Compound; Symmetry; Case; Theory; Result
Bi5SbTe6; P3m1; -; LDA; volume 32.8 Å³/atom
TaPb2YO6; P4/mmm; P = 12 GPa; MACE-MPA-0 (machine-learned potential); volume 14.1 Å³/atom
Sc4InAl2GaN8; P2/m; +2% uniaxial strain along [010], other dimensions held; PBEsol; "hole mass (harmonic mean over directions) 0.283 m_e; energy relative to the unstrained cell 5.464 meV/atom; uniaxial stress, positive in tension 8.181 GPa"
WNbTe4; Cm; -; rev-vdW-DF2; "density 8.435 g/cm³; mean distance to the nearest neighbour 2.746 Å; lattice constant a 13.86 Å; lattice constant b 3.621 Å; lattice constant c 6.250 Å; β of the conventional cell 98.80 °"